crystal, symmetry, case, functional, remark, ionization energy [eV], measured
Mo4SSe7, Cm, "sheet, 1 layer", r²SCAN+rVV10, doubtful, 5.56, -
HfS2, P63/mmc, "sheet, 2 layers", rVV10, -, 6.74, -
BiGaO3, C2/m, "(001)-oriented surface, 20.7 Å thick", PBEsol, -, 5.09, -
CdSb, Pbca, "(010)-oriented surface, 4.1 Å thick", r2SCAN, -, 4.65, -
cristobalite-type GeO2, P41212, "(001)-oriented surface, 5.5 Å thick", PW91, -, 8.18, -
SnSSe, -, sheet, PBEsol, doubtful, 6.00, -
ordered Mg0.5Cd0.5I2, -, two-dimensional crystal, r2SCAN, -, 6.58, -
AlN, -, "(11-20)-oriented surface, 4.7 Å thick", PBE, -, 5.36, "AlN (P63mc): ionisation energy 9.5 eV (air-exposed epitaxial film, unchanged after sputter and anneal, synchrotron ARUPS)"